First-principles data

Hf3B3C (space group Cmcm) | r2SCAN meta-GGA | interband imaginary permittivity ε″ at 3 eV: 16 | interband imaginary permittivity ε″ at 5 eV: 8.6